Computed values

| formula | case | method | remark | shorter reacting Si-O distance at the transition state [Å] | max of the two reacting Si-O distances at the TS [Å] | smallest of 3 reacting Ru–O interatomic distances at the saddle point [Å] | longest of the 3 reacting Ru–O distances at the transition state [Å] |
|---|---|---|---|---|---|---|---|
| amorphous SiO2 with 4.1 OH per nm² | reaction O-[C4H12NSi]* + Ru(acac)3 → O-Ru(acac)2* + [C4H12NSi]acac (Ru(acac)3 = tris(acetylacetonato)ruthenium) at a full inhibitor layer of bis(dimethylamino)dimethylsilane (bound by SiMe2(NMe2)2 + H* → SiC4H12N* + C2H7N; 2.1 per nm²), 1.45 nm² cell | r²SCAN+rVV10 | one patch of a glass that a learned potential made; the slab has a lower form | 1.82 | 2.09 | 2.01 | 3.54 |